Calculations on Sb substituting for Sn (site 3 of 3) in SnSi3 in Pm (1 in 6) with r²SCAN+SOC (remark: doubtful: it includes the strain energy of another functional's geometry) yield a substitution energy of 0.30 eV.